| Formula | Symmetry | Case | Theory | Remark | E_surf [J/m2] |
|---|---|---|---|---|---|
| YAu₂Ga₂(100) slab | I4/mmm | 4.0 Å thick film | DFT (PBEsol) | - | 1.21 |
| Cs₃H₂F(001) slab | Immm | 6.5 Å thick film | r2SCAN+D3(BJ)-ATM | - | 0.29 |
| InAl₃P₂As₂(112̄0) slab | R3m | 8.0 Å thick film | hybrid DFT (HSE06) | - | 0.77 |
| Au₃Ag(100) slab | I4/mmm | 4.1 Å thick film | EAM (force field) | - | 1.02 |
| Nb₂VC₂(001) slab | C2/m | 22.1 Å thick film | optB88-vdW | doubtful: it includes the strain energy of another functional's geometry | 2.79 |
| Zr4PtZn | C2/m | (100) surface, 10.9 Å film | DFT (PBEsol) | - | 2.18 |
| Fe₄CoGa(110) slab | P4/mmm | 8.1 Å thick film | DFT (r2SCAN) | - | 1.99 |
| Ru₂Al₃(110) slab | I4/mmm | 8.7 Å thick film | PET-MAD-S 1.6 (machine-learned potential) | - | 2.26 |
| Si3C2Ge | Pmn21 | (100) surface, 9.3 Å film | DFT (PBEsol) | - | 1.75 |
| RbCl₂F(110) slab | P4/mmm | 16.8 Å thick film | DFT (PBEsol) | - | 0.08 |
| HfNbCSn | P63mc | (10-10) surface, 8.4 Å film | DFT (PBEsol) | - | 2.55 |
| Pd2Si | P4/nmm | (100) surface, 7.4 Å film | SevenNet-l3i5 (machine-learned potential) | - | 1.02 |
| Co₂NiCu₂(110) slab | I4mm | 3.5 Å thick film | DFT (r2SCAN) | doubtful: it includes the strain energy of another functional's geometry | 2.11 |
| Na₂ThF₆(101̄0) slab | P321 | 10.4 Å thick film | HISS | doubtful: it includes the strain energy of another functional's geometry | 0.25 |
| MgSnPAs(010) slab | Cc | 4.2 Å thick film | SevenNet-0+D3(BJ) (machine-learned potential) | - | 0.66 |
| CaPdIn2 | Cmcm | (001) surface, 11.6 Å film | HSE03 | doubtful: it includes the strain energy of another functional's geometry | 1.08 |
| OsGa₂(001) slab | Fddd | 6.5 Å thick film | LAK | doubtful: it includes the strain energy of another functional's geometry | 1.60 |
| AgSbS(100) slab | Pnma | 12.3 Å thick film | DFT (r2SCAN) | - | 0.27 |
| lithium sulfide(112̄0) slab | P6₃/mmc | 9.7 Å thick film | DFT-LDA | doubtful: it includes the strain energy of another functional's geometry | 0.57 |
| LaScNi₂Ga₂(101̄0) slab | P3̄m1 | 3.7 Å thick film | PET-OMat-S (machine-learned potential) | - | 1.47 |
| Ga4BP5 | R3m | (11-20) surface, 7.4 Å film | r2SCAN+SOC | doubtful: it includes the strain energy of another functional's geometry | 0.75 |
| Ta5Fe | P4/mmm | (110) surface, 4.5 Å film | vdW-DF-cx | doubtful: it includes the strain energy of another functional's geometry | 2.99 |
| MgAg₈Sn₂(001) slab | C2/m | 12.7 Å thick film | PET-OMat-S (machine-learned potential) | - | 0.66 |
| RuIr₂NiAl₄(110) slab | P4mm | 6.3 Å thick film | SOGGA | doubtful: it includes the strain energy of another functional's geometry | 2.44 |
| KNaPH | P3m1 | (11-20) surface, 12.4 Å film | DFT (PBEsol) | - | 0.40 |
| Co6Pd | I4/mmm | (100) surface, 5.1 Å film | MEAM (force field) | doubtful: the cells may differ in a second way, such as a distortion that only some of them made, so their differences needn't come from the stated change | 2.28 |
| Hf₅Te₄(101) slab | I4/m | 14.1 Å thick film | MACE-MPA-0 (machine-learned potential) | - | 1.06 |
| Mn₄Co₃Ni(100) slab | I4/mmm | 10.0 Å thick film | hybrid DFT (HSE06) | doubtful: it includes the strain energy of another functional's geometry | 1.34 |
| Li₃CuCl₄(112̄0) slab | R3m | 5.7 Å thick film | DFT (PBEsol) | - | 0.20 |
| LaRhP(112̄0) slab | P6₃/mmc | 8.2 Å thick film | DFT (PBEsol) | - | 1.49 |
| ScNbPt₂Sn₂(100) slab | Pmn2₁ | 6.6 Å thick film | hybrid DFT (HSE06) | doubtful: it includes the strain energy of another functional's geometry | 1.88 |
| Rh₂NiAl₄(0001) slab | R3̄m | 20.0 Å thick film | HISS | doubtful: it includes the strain energy of another functional's geometry | 1.65 |